| compound | symmetry | method | remark | mixing energy relative to SrSiV₂O₈ and SrSiBi₂O₈ in the P3̄ structure [meV/atom] |
|---|---|---|---|---|
| SrSiVBiO8 | P3 | WC | doubtful: the cell and its end members may not have kept one structure | 32.97 |